{"compound": "gaseous ReH2", "system": "name: rhenium dihydride", "method": "ωB97M-V//ωB97X-D3(BJ)", "remark": "a ground state's spin is unsure", "electronic energy difference E(quartet) − E(sextet) [eV]": 0.06}
{"compound": "chlorinated monoclinic HfO2(-111), with 9.2 Cl per nm²", "system": "reaction Hf* + 4 Cl* + 2 CH3SH(g) → Hf vacancy + HfCl2(SCH3)2(g) + 2 HCl(g) at a top Hf atom (originally bonded to 4 O and 3 Cl), 1.31 nm² cell", "method": "HSE06-D3(BJ)//r2SCAN+rVV10", "remark": "r2SCAN+rVV10 missed its lab check on which materials etch; includes the strain of a crowded layer; may include a rearrangement of the surface", "overall reaction energy per removed atom [eV]": 3.19}
{"compound": "Ta in place of Hf paired with N in place of O at the 180° domain wall on (010) in polar orthorhombic (Pca21) Hf0.5Zr0.5O2", "system": "wall retaining the tetragonal pattern and polar-layer alignment, layer-by-layer cation order along [001], q = 0, defect at reduced coordinates (0, 0, 0) and (0.25, -0.25, 0.25) of the nonpolar parent structure, 3-fold oxygen site, 53 Å² of wall per defect", "method": "r2SCAN+rVV10", "shortest bond length of Ta at its most favourable position at the domain wall [Å]": 1.94, "Ta Bader charge at the energetically favored wall site [e]": 2.95, "shortest bond length of N at its most favourable position at the domain wall [Å]": 1.96, "N Bader charge at the energetically favored wall site [e]": -1.66, "shortest bond length of Ta in the energetically favored domain [Å]": 1.92, "net Bader charge of Ta in the lower-energy domain [e]": 2.92}
{"compound": "antiparallel bilayer of GaS on H-MoTe2 in AbA BaaB stacking", "system": "anion positions in capital letters, lowest plane first, strained to remove the lattice mismatch", "method": "r2SCAN+rVV10", "remark": "not checked against measurements", "theoretical Eg [eV]": 1.1}
{"compound": "CH2CHCH2 on the (110) surface of molybdenum precovered with 10.7 oxygen atoms per nm²", "system": "surface cell area 1.12 nm²", "method": "optB88-vdW//rev-vdW-DF2", "remark": "the same calculation in rev-vdW-DF2 missed its lab check on clean surfaces; the layer rearranges into a higher form than its reference, and a lower one may exist; the layer has a lower arrangement that the search missed", "formation energy (reference species: CH4(g), H2(g)) [eV]": 1.90, "shift in adsorption energy vs. the clean surface (positive if weaker) [eV]": 0.66}
{"compound": "gaseous Nb(SH)2⁻", "system": "quintet, anion of: bis(sulfanyl)niobium", "method": "ωB97X-D3(BJ)", "remark": "a ground state's spin is unsure", "Hirshfeld charge of the niobium atom [e]": -0.11, "Hirshfeld charge on each SH ligand [e]": -0.45, "Nb Hirshfeld spin population": 3.72, "Hirshfeld spin population on each sulfanyl ligand": 0.14}
{"compound": "bond-breaking step that turns adsorbed SiF3I into adsorbed SiF3 plus iodine adatom on Co/Si-terminated CoSi(100)", "method": "RPBE//rev-vdW-DF2", "activation barrier relative to the adsorbed reactant [eV]": 0.34, "Ea,app (from the gas-phase reactant) [eV]": 0.30}
{"compound": "amorphous InGaZnO4", "system": "Zn atom (bonded to 5 O at 1.92 to 2.34 Å), defect-free, quenched sample 1", "method": "r2SCAN", "remark": "such values missed their lab check; a learned potential made the glass", "zinc-67 quadrupolar coupling C_Q [MHz]": 18.3, "quadrupolar asymmetry parameter ηQ": 0.49}
{"compound": "pseudomorphic Ru film on Ni(111)", "method": "RPBE", "remark": "the same calculation in r2SCAN+rVV10 missed its lab check on wetting", "film growth energy per atom for monolayer 3, referenced to the relaxed bulk metal [eV]": 0.54}
{"compound": "otherwise clean Si(001)-2×1 with one C atom substituted at the nearest equivalent top-layer site that is not bonded to the site", "system": "reaction SiH3* → SiH2* + H* (decomposition of an adsorbed fragment; the group's H moves to a surface Si atom that is three or more bonds from its site, and its Si atom bonds to a surface Si atom that is bonded to its site) at the two atoms of one dimer (Si-SiH3 and Si-H), 2.36 nm² surface cell", "method": "transition-state theory on r2SCAN+rVV10", "remark": "this method missed its lab check on barriers; a bare dimer is flat rather than buckled in some state; a lower path may exist; a spin crossing wasn't calculated; a structure isn't fully relaxed; its electronic state is in doubt", "log10 of the rate coefficient for crossing the barrier, in s⁻¹, at 400 °C": 5.7, "log10 of the rate coefficient for crossing the barrier, in s⁻¹, at 600 °C": 7.3, "log10 of the rate coefficient for crossing the barrier, in s⁻¹, at 800 °C": 8.2, "log10 of the rate coefficient for crossing the barrier, in s⁻¹, at 1000 °C": 8.9}
{"compound": "appearance of O⁺ from gaseous TeO2 under electron impact (co-products: TeO + 2 e⁻)", "method": "ωB97M-V//ωB97X-D3(BJ)", "remark": "not checked against measurements", "reaction threshold energy from thermochemistry at 0 K [eV]": 17.36}
{"compound": "gas-phase reaction Li(NMe2) → LiH + MeN=CH2", "method": "PBE0-D3(BJ)", "remark": "not checked against measurements", "enthalpy change of the reaction at 298 K [kJ mol⁻¹]": 157.3, "ΔS of reaction at T = 298 K and p = 1 bar [J/(mol K)]": 138}